HSE06 gives CBr2Se4 in Pna2_1 (remark: doubtful: it includes the strain energy of another functional's geometry) a heat of formation of 0.14 eV per atom. LDA predicts that Ta2Fe3Co in R-3m (spins parallel) has a net magnetic moment μ of 0.40 μB per atom.